According to PBE0-D3(BJ)//ωB97X-D3(BJ), the gas-phase dissociative ionization e⁻ + TiF4(NMe3) → TiF4 + NMe3⁺ + 2 e⁻ (remark: not checked against measurements) has a thermodynamic threshold (T = 0 K) of 8.46 eV. At the r²SCAN + SOC level, orthorhombic AlPtLu (Pnma, orthorhombic) (crystal structure from r2SCAN, cell edges b, a, c in order of increasing length) shows a Fermi velocity averaged over the Fermi surface of 5.20 ×10⁵ m/s.